First-principles data

H2-based thermal ALD of rhodium on Rh(111) from the acetylacetonate precursor Rh(C2H4)2(acac) (doses: 10 Pa for 2 s then 100 Pa for 10 s, with 5 s purges, acac: acetylacetonate) was studied in a mean-field microkinetic model on rev-vdW-DF2 (worse than guessing on published processes) (remark: this model missed its lab check; the model has no sink for the precursor's carbon, so any that stays limits growth; no growth of Rh; that may be false, as this functional puts deposition too far uphill; not yet steady), where its net Rh growth per cycle (100 °C) equals 0.022 atoms/nm².